Calculated properties

Compound, System, Theory, Remark, "Initial-state component of the Be 1s XPS chemical shift, referenced to beryllium substituting for hafnium in the -2 charge state [eV]", Be 1s XPS shift due to final-state effects (referenced to beryllium substituting for hafnium in the -2 charge state) [eV]
monoclinic hafnium oxide, "Be-on-Hf substitution, charge 0, atom: Be with 3 O at 1.54 to 1.62 Å and 1 Hf at 2.78 Å, part of the defect", r2SCAN ΔSCF, "such values missed their lab check, which had only other elements; metastable, as the same atoms form a lower defect; functionals differ on Be's initial-state shifts", 0.84, 0.02